First-principles data

Compound  System  Functional  Remark  Forward Arrhenius parameter lg(A/s⁻¹) at 250 °C  log10 of the forward rate coefficient in s⁻¹ at 250 °C
amorphous TiO$_{2}$ surface with an OH density of 4.1 nm⁻²  reaction C4H9S* → C4H8 + S* + H* at a full inhibitor layer of butanethiol (bound by BuSH + OH* → C4H9S* + H2O; 2.7 per nm²), 1.46 nm² cell  transition-state theory on r²SCAN+rVV10  this method missed its lab check on layers' densities and losses; one patch of a glass that a learned potential made; with estimated vibrations  12.7  -6.8
amorphous Si3N4 with 4.3 NH2 and 4.3 NH per nm²  reaction C2H5S2* + H* → ethanedithiol at a full inhibitor layer of 1,2-ethanedithiol (bound by ethanedithiol + NH2* → C2H5S2* + NH3; 3.4 per nm²), 1.16 nm² cell  transition-state theory on r²SCAN+rVV10  this method missed its lab check on layers' densities and losses; a lower path may exist; its edge-sharing tetrahedra may be unusually reactive; one patch of a glass that a learned potential made; the products lie above the transition state; the reference surface relaxed to a lower form; the slab has a lower form; with estimated vibrations  12.4  -9.8
bare (100) face of TiN  reaction C4H9S* → C4H9* + S* at a full inhibitor layer of butanethiol (bound by BuSH → C4H9S* + ½ H2; 5.6 per nm²), 1.78 nm² cell  transition-state theory on r²SCAN+rVV10  this method missed its lab check on layers' densities and losses  13.6  -8.9
amorphous HfO2 with 6.7 OH per nm²  reaction C5H13O2Si* + H* → C3H8 + C2H6O2Si* at a full inhibitor layer of trimethoxy(propyl)silane (bound by Si(nPr)(OMe)3 + H* → SiC5H13O2* + CH4O; 2.5 per nm²), 1.19 nm² cell  transition-state theory on r²SCAN+rVV10  this method missed its lab check on layers' densities and losses; one patch of a glass that a learned potential made; with estimated vibrations  14.3  -7.1
clean W(110) surface  reaction CHO2* → CHO* + O* at a full inhibitor layer of HCOOH (bound by HCOOH → CHO2* + ½ H2; 7.4 per nm²), 1.48 nm² cell  transition-state theory on r²SCAN+rVV10  this method missed its lab check on layers' densities and losses; a higher saddle may lie on the way; with estimated vibrations  13.1  -2.8